formula & case & functional & remark & result \\
\hline
wurtzite Al0.67Sc0.33N(0001) film sandwiched between two Mo(110) electrodes under short-circuit boundary conditions & 8 cation planes thick, ordered alloy with zigzag chains of the rarer cation, bcc Mo strained to fit the film, single domain, with Ti in place of the metal of the electrode's first plane at its top interface, polarized toward the top interface, planes counted from the interface that the polarization points away from & r2SCAN+rVV10 & not checked against measurements; an interface reacted & average Bader charge of the cations in cation plane 1 2.18 e; average Bader charge of the cations in cation plane 2 2.23 e; average Bader charge of the cations in cation plane 3 2.23 e; average Bader charge of the cations in cation plane 4 2.22 e; average Bader charge of the cations in cation plane 5 2.23 e; average Bader charge of the cations in cation plane 6 2.22 e \\
tetragonal (P4mm) PbTiO3(001) sandwiched between short-circuited Rh(001) electrodes & 16 cation planes thick, ending in TiO2 below and PbO above, fcc Rh strained to fit the film, abrupt single-domain model, polarized away from the top interface, planes counted from the interface that the polarization points away from & r2SCAN+rVV10 & not checked against measurements & average Bader charge of the cations in cation plane 1 1.36 e; average Bader charge of the cations in cation plane 2 2.30 e; average Bader charge of the cations in cation plane 3 1.43 e; average Bader charge of the cations in cation plane 4 2.31 e; average Bader charge of the cations in cation plane 5 1.44 e; average Bader charge of the cations in cation plane 6 2.31 e \\
a shorted capacitor of polar (Pca21) Hf0.5Zr0.5O2 (001) between Ti-ended TiN(111) electrodes & 8 cation planes thick, ordered alloy, rock-salt TiN strained to fit the film, abrupt single-domain model, polarization counted from cubic fluorite, with 1/2 H added for each outermost cation at its top interface, polarized away from the top interface, planes counted from the interface that the polarization points away from & r2SCAN+rVV10 & not checked against measurements; the film became distorted at an interface & average Bader charge of the cations in cation plane 1 2.33 e; average Bader charge of the cations in cation plane 2 2.66 e; average Bader charge of the cations in cation plane 3 2.67 e; average Bader charge of the cations in cation plane 4 2.67 e; average Bader charge of the cations in cation plane 5 2.67 e; average Bader charge of the cations in cation plane 6 2.64 e \\
a shorted capacitor of polar (Pca21) ZrO2 (111) between Ru(0001) electrodes & 6 cation planes thick, hcp Ru strained to fit the film, abrupt single-domain model, polarization counted from cubic fluorite, polarized from bottom to top, with one O vacancy just under cation plane 6 from the bottom (by its place in the cubic fluorite), on a site that is fourfold in the bulk, one per 46 Å², neutral cell, planes counted from the interface that the polarization points away from & r2SCAN+rVV10 & not checked against measurements & average Bader charge of the cations in cation plane 1 2.57 e; average Bader charge of the cations in cation plane 2 2.68 e; average Bader charge of the cations in cation plane 3 2.68 e; average Bader charge of the cations in cation plane 4 2.68 e; average Bader charge of the cations in cation plane 5 2.67 e; average Bader charge of the cations in cation plane 6 2.39 e \\
ferroelectric Pca2_1 HfO2(001) film sandwiched between Ti-terminated TiN(111) electrodes under short-circuit conditions & 8 cation planes thick, rock-salt TiN strained to fit the film, abrupt single-domain model, polarization counted from cubic fluorite, with 1 O added for each outermost cation at its top interface, polarized away from the top interface, planes counted from the interface that the polarization points away from & r2SCAN+rVV10 & not checked against measurements & average Bader charge of the cations in cation plane 1 2.62 e; average Bader charge of the cations in cation plane 2 2.65 e; average Bader charge of the cations in cation plane 3 2.66 e; average Bader charge of the cations in cation plane 4 2.66 e; average Bader charge of the cations in cation plane 5 2.66 e; average Bader charge of the cations in cation plane 6 2.65 e \\
short-circuited Pt(111)/Hf0.5Zr0.5O2(111)/Pt(111) capacitor with the film in the ferroelectric Pca2_1 phase & 6 cation planes thick, ordered alloy, fcc Pt strained to fit the film, abrupt single-domain model, polarization counted from cubic fluorite, with W in place of all the outermost cations and 1 O added for each outermost cation at its top interface, polarized away from the top interface, planes counted from the interface that the polarization points away from & r2SCAN+rVV10 & not checked against measurements; an electrode reconstructed; the film became distorted at an interface & average Bader charge of the cations in cation plane 1 2.69 e; average Bader charge of the cations in cation plane 2 2.67 e; average Bader charge of the cations in cation plane 3 2.67 e; average Bader charge of the cations in cation plane 4 2.67 e; average Bader charge of the cations in cation plane 5 2.67 e; average Bader charge of the cations in cation plane 6 2.58 e \\
a shorted capacitor of wurtzite GaN (0001) between SrO-ended SrVO3(001) electrodes & 8 cation planes thick, cubic perovskite SrVO3 strained to fit the film, abrupt single-domain model, planes counted from the interface that the polarization points away from & r2SCAN+rVV10 & not checked against measurements; an electrode reconstructed & average Bader charge of the cations in cation plane 1 1.56 e; average Bader charge of the cations in cation plane 2 1.62 e; average Bader charge of the cations in cation plane 3 1.62 e; average Bader charge of the cations in cation plane 4 1.62 e; average Bader charge of the cations in cation plane 5 1.62 e; average Bader charge of the cations in cation plane 6 1.62 e \\
shorted capacitor of monoclinic (P21/c) Hf0.5Zr0.5O2 (001) between Ni(001) electrodes & 8 cation planes thick, ordered alloy, clamped to the polar phase's lattice, twofold axis a along the polar phase's long axis, fcc Ni strained to fit the film, abrupt single-domain model, planes counted from an interface, mean of both sides & r2SCAN+rVV10 & not checked against measurements & average Bader charge of the cations in cation plane 1 2.50 e; average Bader charge of the cations in cation plane 2 2.66 e; average Bader charge of the cations in cation plane 3 2.66 e; average Bader charge of the cations in cation plane 4 2.66 e \\
a shorted capacitor of polar (Pca21) Hf0.5Zr0.5O2 (001) on Ti-ended TiN(111) and under Mo(110) & 8 cation planes thick, ordered alloy, rock-salt TiN and bcc Mo strained to fit the film, abrupt single-domain model, polarization counted from cubic fluorite, polarized toward the top interface, planes counted from the interface that the polarization points away from & r2SCAN+rVV10 & not checked against measurements & average Bader charge of the cations in cation plane 1 2.23 e; average Bader charge of the cations in cation plane 2 2.66 e; average Bader charge of the cations in cation plane 3 2.67 e; average Bader charge of the cations in cation plane 4 2.67 e; average Bader charge of the cations in cation plane 5 2.67 e; average Bader charge of the cations in cation plane 6 2.67 e \\